Calculated properties

crystal	symmetry	system	theory	remark	defect formation energy [eV]
FeNb14Pt	No. 123	neutral Nb vacancy defect (Vac_Nb) (site 2 of 5), 32-atom cell, from the pure elements	SevenNet-0 (machine-learned potential)	-	2.54
ordered Ta1.5Nb1.5Pt	No. 155	neutral Pt on the Nb site (Pt_Nb), 32-atom cell, from the pure elements	DFT (PBEsol)	-	-0.53
AgPd7Se2	No. 139	neutral Pd vacancy defect (Vac_Pd) (11-fold site), 30-atom cell, from the pure elements	DFT (r2SCAN)	-	0.65
Mg2Cd3S4Te	R3m	neutral Mg vacancy (next to 1 S and 3 Te), 40-atom cell, from the pure elements	SevenNet-l3i5 (machine-learned potential)	-	2.83
Al3Ga3InSb7	No. 44	neutral Al on the Ga site (Al_Ga) (site 3 of 3), 28-atom cell, from the pure elements	AM05	doubtful: it includes the strain energy of another functional's geometry	0.10
Ti3Ag3S8	R-3m	neutral Ti interstitial, 28-atom cell, from the pure elements	BLYP	doubtful: it includes the strain energy of another functional's geometry	-2.47
Ca2Ga4Pt3Rh	No. 115	neutral C interstitial (C_i), 30-atom cell, from the pure elements	DFT (PBEsol)	-	2.71
In4Se3S	Pm	neutral Se vacancy (site 1 of 3), 32-atom cell, from the pure elements	HSE06+D3(BJ)	doubtful: it includes the strain energy of another functional's geometry	2.72